First-principles data

HISS run on La2VWN4 (Pmmm), m/n superlattice, m = 3, n = 3 finished: V/N = 13.9 Å³ per atom